DFT results

barium digermanate [P-1, No. 2] | DFT (PBEsol) | static dielectric constant κ 14.7
La2YO3 [P-3m1, No. 164], +2.4% biaxial strain in the (0001) plane | DFT (PBEsol) | atomic volume 15.8 Å3/atom
CaTl2I4 [C2/m, No. 12], at 1 GPa | DFT-LDA | atomic volume 35.1 Å3/atom
Ru2Al3 [I4/mmm, No. 139], +2.25% shear strain between [100] and [001] | v2-sregTM | density of electronic states g(E) within roughly 0.2 eV on either side of the Fermi level 0.265 states/eV per atom
Cd4SSeTe2 [R3m, No. 160] | rev-vdW-DF2 | formation enthalpy -0.48 eV atom⁻¹
Zn4SeTe3 [P4/mmm, No. 123] | HSE06 hybrid DFT | formation enthalpy -0.31 eV atom⁻¹
Nd2Ni2Ga [Immm] | MVS | density of electronic states g(E) within roughly 0.2 eV on either side of the Fermi level 1.012 states/eV per atom | spin polarization P close to the Fermi level 38.46 % | highest spin moment of any atom 3.141 μ_B
Zr2HfN [P63/mmc] | r2SCAN meta-GGA | formation enthalpy -0.98 eV atom⁻¹
Cd3S2Se [Cmc21, No. 36] | DFT (PBEsol) (remark: doubtful) | atomic volume 25.8 Å3/atom
Co2Ni3Ag [P4/mmm, No. 123], -0.75% biaxial strain in the (001) plane | DFT-LDA | calculated band gap 0.00 eV
NaAcTe2 [P63/mmc] | DFT (PBEsol) | lowest Γ-point phonon frequency excluding acoustic modes (imaginary reported as negative) 11.79 cm-1 | average ε∞ 6.815 | long-wavelength refractive index n∞ averaged over polarisation directions 2.611 | optical birefringence (extraordinary minus ordinary) -0.143
HfNb3Mo2N6 [P3m1] | r2SCAN meta-GGA | calculated band gap 0.00 eV